{"compound": "zinc-blende Si0.5Ge0.5", "system": "boron interstitial, ordered alloy, at the energy minimum of the migration path", "method": "HSE", "remark": "a rival form or path lies close; not checked against measurements", "relaxation volume (charge +1, Fermi level at the valence band top) [Å³]": 15.4, "relaxation volume (charge +1, Fermi level at the conduction band bottom) [Å³]": 12.6}
{"compound": "a-SiO2 with 4.1 OH/nm²", "system": "reaction O-H* + AlMe2(OiPr) → O-AlMe(OiPr)* + CH4 (first ligand exchange), surface cell area 1.45 nm²", "method": "HSE06-D3(BJ)//r²SCAN+rVV10", "remark": "r2SCAN+rVV10 missed its lab check on barriers; one patch of a glass that a learned potential made; the reference surface relaxed to a lower form", "activation barrier (from the adsorbed state) [eV]": 0.72, "transition-state energy (relative to the separated reactants) [eV]": -1.10, "reverse barrier (from the adsorbed products) [eV]": 1.21}
{"compound": "3C-SiC", "space_group": "F-43m", "system": "vacancy of C next to a vacancy of Si, 3C polytype, charge 0, spin 1, about C3v symmetry, nucleus: Si with 4 C at 1.83 to 1.91 Å, 1.83 Å from the atom with the most spin, mean of 3 alike", "method": "DD-PBE0 on HSE06 geometries", "net spin on the atom (in its Voronoi cell) [electrons]": 0.004}
{"compound": "the gas-phase ion-pair formation e⁻ + AlH(OSiMe3) → Al(OSiMe3)⁺ + H⁻ + e⁻", "method": "r²SCAN-D4//ωB97X-D3(BJ)", "remark": "not checked against measurements", "thermochemical threshold energy at 0 K [eV]": 9.28}
{"compound": "TiCl4 on unpassivated CoSi2(111), Si-Co-Si trilayer-terminated", "system": "molecular adsorbate, areal density 0.91 nm⁻²", "method": "vdW-DF2", "remark": "at best metastable, as a reacted form is lower in r2SCAN+rVV10", "shortest bond from adsorbate Ti to surface Co [Å]": 2.51}
{"compound": "InMe3 adsorbed on Ru(0001), with a quarter layer of O in hcp hollows (2×2)", "system": "molecular adsorbate, areal density 0.99 nm⁻²", "method": "r²SCAN+rVV10", "remark": "at best metastable, as a reacted form is lower in r2SCAN+rVV10", "shortest bond from adsorbate In to surface Ru [Å]": 3.02, "largest change in In-C bond length on adsorption [Å]": 0.048, "largest change in C-H bond length on adsorption [Å]": 0.022}
{"compound": "Si on C's site near the interface of SiO2 on 4H-SiC(1-100)", "system": "0.2 Å into the amorphous SiO2 from interface 1, at a site bonded to 1 O + 3 Si, Fermi level at the VBM of 4H-SiC, against Si and graphite", "method": "r²SCAN", "remark": "one site in one model; a lower electronic state wasn't relaxed; includes a wider rearrangement of the stack; not checked against measurements", "formation energy (charge +2) [eV]": 0.62}
{"compound": "alpha-aluminum(III) oxide", "system": "iron dopant on an aluminum site, charge 0, spin 5/2, about C3 symmetry, nucleus: Al with 6 O at 1.86 to 1.97 Å, 2.71 Å from the atom with the most spin", "method": "DD-PBE0 on HSE06 geometries", "remark": "the isotropic part lacks core polarization", "isotropic ²⁷Al hyperfine coupling a [MHz]": -0.21, "axial ²⁷Al hyperfine coupling b (A∥ = a + 2b) [MHz]": 0.90}
{"compound": "SiN* + * → N* + Si* on Si-terminated tetragonal MoSi2(112), with * a surface site", "method": "harmonic transition-state theory on optB88-vdW//rev-vdW-DF2", "remark": "the same calculation in rev-vdW-DF2 missed its lab check on barriers; the surface itself rearranges; the saddle has no imaginary mode on a rigid slab", "log10 of the forward rate constant in s⁻¹ (200 °C)": 6.3, "log10 of the forward rate constant in s⁻¹ (300 °C)": 7.4, "log10 of the forward rate constant in s⁻¹ (400 °C)": 8.3, "log10 of the backward rate constant in s⁻¹ (300 °C, per site at unit coverages)": 8.2}
{"compound": "gas-phase dissociation Hf(OMe)4(CO)⁻ → Hf(OMe)3(CO) + OCH3⁻", "method": "ωB97M-V//ωB97X-D3(BJ)", "remark": "not checked against measurements", "dissociation energy at 0 K [eV]": 3.38}
{"compound": "SiMe3(NMe2) adsorbed on θ-TaN(0001), with a full layer of NH in the places of the next N", "system": "molecular adsorbate, areal density 1.12 nm⁻²", "method": "r²SCAN+rVV10", "remark": "an idealized termination", "shortest hydrogen bond (N-H···N, from the surface's H to the acceptor) [Å]": 2.23}
{"compound": "intermetallic CuAl(310) surface", "space_group": "C2/m", "system": "outer planes as cut: Cu/Cu/Al/Al at depths of 0.0/0.3/0.6/0.7 Å, axes: 12.1 × 4.1 × 6.9 Å", "method": "rev-vdW-DF2", "remark": "not checked against measurements", "surface energy (at mid-range chemical potentials) [J/m2]": 1.6, "surface energy (Al-poor limit) [J/m2]": 1.6, "surface energy (Al-rich limit) [J/m2]": 1.6}
{"compound": "amorphous oxide with a metal composition of In:Ga:Zn = 4:2:3", "system": "Zn atom (bonded to 4 O; 2.90 Å from the defect) at interstitial H (charge -1; as a hydroxyl; nearest metals Zn at 2.5 Å, In at 2.5 Å, In at 2.5 Å, In at 2.7 Å and Zn at 2.9 Å)", "method": "LAK on r²SCAN geometries", "remark": "such values missed their lab check; a learned potential made the glass; it may ionize in a larger cell; metals trap two of the electrons, and in HSE06 such forms are almost never as stable as charge +1; the sign means little, as η is near 1", "quadrupole coupling C_Q of ⁶⁷Zn [MHz]": -12.1}
{"compound": "bare NiSi(010), in the setting Pnma, whose b is the shortest axis", "system": "surface Si atom (bonded to 4 Ni and Si, and to Ti of the adsorbate; 0.2 Å above the adsorbate-free surface's top heavy atom) beside intact adsorbed TiCl4, coverage 0.89 per nm²", "method": "r²SCAN ΔSCF on r²SCAN+rVV10 geometries", "remark": "its lab check passed, but had no case like this; the thin slab distorts; the surface is metastable, as it has a lower form; may be in another magnetic state; at best metastable, as a reacted form is lower", "core-level Si 2p3/2 binding energy (from the Fermi level, calibrated to one measured line) [eV]": 98.53, "core-level Si 2p3/2 binding-energy shift (relative to the substrate's own line) [eV]": -1.03, "initial-state part of the Si 2p3/2 shift (relative to the substrate's own line) [eV]": -0.73, "final-state (screening) part of the Si 2p3/2 shift (relative to the substrate's own line) [eV]": -0.30}
{"compound": "hydroxyl-covered β-Ga2O3(010) surface bearing 5.8 terminal and 5.8 bridging OH groups nm⁻²", "system": "reaction (O)2GaEt* + H2O → (O)2Ga(OH)* + C2H6 (co-reactant's ligand exchange; following O-H* + GaEt3 → O-GaEt2* + C2H6 and then O-H* + O-GaEt2* → (O)2GaEt* + C2H6; the grafted Ga is bonded to two O and two OH of the surface), surface cell area 1.37 nm²", "method": "RPBE//r²SCAN+rVV10", "remark": "r2SCAN+rVV10 missed its lab check on barriers; a higher saddle may lie on the way; the barrier may be largely the molecule's release from another site", "activation barrier (from the adsorbed state) [eV]": 1.52, "transition-state energy (relative to the separated reactants) [eV]": 1.14, "reverse barrier (from the adsorbed products) [eV]": 1.26}
{"compound": "t-phase Hf0.5Zr0.5O2 (P42/nmc) with 12.5% Y (cation-site basis) and 3.12% compensating O vacancies (O-site basis)", "system": "stress-free, Hf14Zr14Y4O62 SQS supercell, one configuration", "method": "r²SCAN", "remark": "not checked against measurements; the tetragonal cell is distorted, and is tetragonal only on average", "mean optical permittivity": 4.76}